Simulation summary

When BaGeP2 in I-42d is calculated with SevenNet-0 (machine-learned potential) (remark: without LO-TO splitting), the top zone-centre optical mode is 289 cm⁻¹.
We ran DFT (r2SCAN) on AlBiO3 in #12 and found that its mean nearest-neighbour (NN) distance of aluminum for a coordination number of 6 is 1.935 angstrom.
When Ti2SnO6 in #162 is calculated with rigid-ion Morse (force field) (remark: without LO-TO splitting), the top zone-centre optical mode is 821 cm⁻¹.
When Mg2CdHgSe4 in Pm is calculated with DFT (r2SCAN), the Voigt–Reuss–Hill shear modulus is 10.26 GPa, the Hill-averaged Young's modulus is 27.24 GPa, the Poisson's ratio ν_H in the Hill approximation is 0.328, the v_L (polycrystal) is 2.864 km s⁻¹ and the transverse sound velocity v_t of the polycrystalline aggregate is 1.450 km s⁻¹.
When K2GeCl6 in #87 is calculated with WC (remark: doubtful), the hole effective mass (harmonic mean over directions) is 1.546 m_e.
We ran hybrid DFT (HSE06) on Ni2Ga2Sn in #164 ((0001) in-plane biaxial strain of -4.5%, no out-of-plane cell relaxation) and found that its calculated bandgap is 0.00 eV.
When Li4CaSb2 in #166 is calculated with MS-PBEl, the V/N is 22.3 Å^3/atom.
When NaLi2AcP2 in P-3m1 is calculated with DFT-PBEsol, the bulk elastic modulus is 53 GPa.
We ran DFT (r2SCAN) on KNaS in Pnma (on the lattice of KCuS) and found that its mean nearest-neighbour (NN) spacing is 2.695 angstrom and its Na-site bond length averaged over the 2 nearest neighbours is 2.538 angstrom.
When Zn5S2SeTe2 in #160 (uniaxially strained by +0.5% along [1-100]) is calculated with DFT-PBEsol, the strain-induced change in total energy is 0.137 meV/atom and the uniaxial stress (+ tensile, − compressive) is 0.378 GPa.
When AgCu2SbTe4 in #121 (external pressure of 4 GPa) is calculated with DFT (r2SCAN) (remark: without LO-TO splitting), the top zone-centre optical mode is 200 cm⁻¹.
We ran SevenNet-l3i5 (machine-learned potential) on ScAl3N4 in P3m1 (-1% biaxial strain in the (0001) plane) and found that its V/N is 11.5 Å^3/atom.
We ran DFT (r2SCAN) on MgIn3 in Fmmm and found that its DOS within ~0.4 eV of E_F is 0.383 states/eV per atom.
We ran DFT (LDA) on TaAgPtNi in I-4m2 and found that its DOS within ~0.2 eV of E_F is 0.815 states/eV per atom and its ⟨v_F⟩ is 2.510 10⁵ m/s.
When MgLaGa2 in #123 is calculated with optPBE-vdW, the V/N is 23.9 Å^3/atom.
When PbCdSn2Se4 in #47 is calculated with DFT (r2SCAN), the V/N is 26.7 Å^3/atom.